DFT results

| Formula | Symmetry | System | Functional | Remark | Result | lab value |
|---|---|---|---|---|---|---|
| Hf-Zr-Ga-Sn compound HfZrGa2Sn4 | Cmmm, no. 65 | m/n superlattice, m = 1, n = 1 | PBEsol | - | enthalpy of formation -0.24 eV atom⁻¹ | - |
| Co-Ni-Cu compound Co3Ni3Cu2 | Pmm2, no. 25 | m/n superlattice, m = 1, n = 1 | r2SCAN-L | - | D(E) averaged from about 0.4 eV below to about 0.4 eV above EF 1.045 states/eV per atom; spin polarisation near the Fermi level -68.32 %; highest spin magnetic moment among all atomic sites 1.737 Bohr magnetons | - |
| AlB2-type HfB2 | - | - | LDA | - | bulk modulus B 283 GPa | bulk modulus = 210 GPa (298 K, derived from measured Young's and shear moduli; common value for TiB2, ZrB2 and HfB2) |
| rubidium potassium copper carbide (RbKCu2C4) | Pmmm, no. 47 | m/n superlattice, m = 2, n = 2 | r²SCAN | - | conduction-band effective mass 0.41 mₑ | - |
| Cs2Al2BiAsH2 | P3m1, no. 156 | m/n superlattice, m = 1, n = 1 | PET-MAD-S 1.6 (machine-learned potential) | - | Voigt–Reuss–Hill shear modulus 16.52 GPa; Young's modulus (Voigt–Reuss–Hill average) 41.76 GPa; c11 62.58 GPa; c12 21.71 GPa; c13 17.60 GPa; c33 36.51 GPa | - |
| Pt2Co | I4/mmm | - | PBEsol | - | mass density 18.23 g/cc; ⟨dNN⟩ 2.596 angstrom; unit cell dimension a 2.700 angstrom; c-axis lattice parameter 11.22 angstrom; average nearest-neighbor distance around Co (CN = 12) 2.631 angstrom | - |
| calcium tin sulfide (CaSn2S3) | P-3m1, no. 164 | - | LDA | doubtful: the gap is so narrow that the bands may be inverted | direction-averaged hole mass mh (harmonic mean) 0.154 mₑ | - |
| titanium tantalum carbide (Ti2Ta2C3) | C2/m, no. 12 | - | PBEsol | - | enthalpy of formation -0.82 eV atom⁻¹ | - |